Computed values

PBEsol ΔSCF on r²SCAN+rVV10 geometries run on Mo(110) (clean surface), N atom (in C10H24MoN3; bonded to C and Mo, and to 2 Mo of the surface; one of 2 alike) of reacted Mo(NtBu)2(NMe2)2 (split into C10H24MoN3 (on Mo) and C2H6N (on Mo)), at a coverage of 0.65/nm² (remark: not checked against measurements; other products may be lower) finished: core-level N 1s binding-energy shift (relative to N bonded to C and Mo in gaseous Mo(NtBu)2(NMe2)2, after adding the adsorbate-free surface's work function) = 0.30 eV